DFT results

r²SCAN gives the Σ5 (210)[001] symmetric tilt grain boundary in CsCl-type RuAl (remark: not checked against measurements) an interfacial energy of the grain boundary of 1.198 J m⁻² and an area-normalized excess volume of 0.22 angstrom.
r²SCAN predicts that the asymmetric 44.4° grain boundary (1 -11 5)/(-1 -1 1) (Σ21) in bcc W (remark: not checked against measurements) has an interfacial energy of the grain boundary of 2.82 J m⁻².
GGA-PBEsol gives the symmetric Σ9 [1-10] tilt grain boundary with (114) boundary plane in fcc Cu (remark: the same calculation in r2SCAN missed its lab check; a lower structure may exist; may depend on the cell's size) a specific grain boundary energy of 0.683 J m⁻².
r²SCAN predicts that the Σ3 (774)//(558) asymmetric tilt boundary about [1-10] in body-centered cubic molybdenum (remark: this method missed its lab check) has an interfacial energy of the grain boundary of 2.007 J m⁻² and an area-normalized excess volume of 0.27 angstrom.
RPBE gives the Σ11 (332)[1-10] symmetric tilt grain boundary in fcc Ir (remark: the same calculation in r2SCAN missed its lab check) a specific grain boundary energy of 1.314 J m⁻².